Simulation summary

crystal & space group & system & theory & remark & result \\
\hline
Ca- and Nb-codoped o-ZrO$_{2}$ (Pca2₁), Ca at 6.25% and Nb at 12.5% of the cation sublattice & - & fully relaxed, one Zr$_{26}$Nb$_{4}$Ca$_{2}$O$_{64}$ SQS, uniform switching through the tetragonal P4_2/nmc structure & r2SCAN+rVV10 & - & average displacement of the anions with respect to the cations 0.558 Å; effective anion charge averaged over the switching path -1.98 e \\
amorphous Ga-Zn oxide (Ga:Zn = 1:5) & - & Zn atom (with a share of the trapped electrons; neighbours O at 1.96, 1.99 and 2.08 Å; nearest metal Zn at 2.48 Å; 1.87 Å from the defect) at an O vacancy (charge 0; the missing O was bonded to 4 Zn; nearest metals Zn at 1.5 Å, Zn at 1.5 Å, Zn at 1.9 Å, Zn at 2.4 Å and Zn at 3.4 Å) & HSE06 ΔSCF on r2SCAN geometries & not checked against measurements; a learned potential made the glass & core-electron binding energy shift ΔCEBE of Zn 2p from the Zn mean in the defect-free film 0.34 eV \\
MgZnO$_{2}$:Sb (space group Pmc2₁) with Sb substituting 12.5% of Zn, [Sb_Zn] = 2.6×10²¹ cm⁻³ & - & ordered alloy, periodic neutral dopants, undoped r2SCAN lattice, site symmetry m, no SOC & HSE06 on r2SCAN geometries & not checked against measurements; the host is distorted throughout the cell; another form is close in energy, and other methods may prefer it & calculated majority-channel Sb p gap-level centroid, E − E$_{VBM}$ 3.56 eV; calculated E − E$_{V}$ at the bottom of the majority-spin Sb p gap level 3.35 eV; calculated top of the majority-spin-channel Sb p defect band in the gap, referenced to the VBM 3.70 eV; occupancy f of the majority-spin gap level with Sb p character 100 %; percentage of the majority-spin Sb p in-gap level residing on the Sb atom 53 % \\
Al$_{2}$MgO$_{4}$ (111) & #227 & spinel structure, 18.7 Å slab, relaxed in the 1×1 cell, a corrugated cut whose sides interlock by 0.65 Å, with Mg outermost on one side and O on the other, on the side cut with O outermost, for the Mg atom 1.29 Å below the outermost atom & r2SCAN & may depend on the slab's thickness & atomic displacement along the outward surface normal from the bulk-truncated position 0.29 Å; lateral displacement relative to the bulk-terminated position 0.14 Å; q$_{Bader}$ 1.70 e; closest Mg-O contact 1.963 Å; local magnetic moment 0.00 Bohr magnetons \\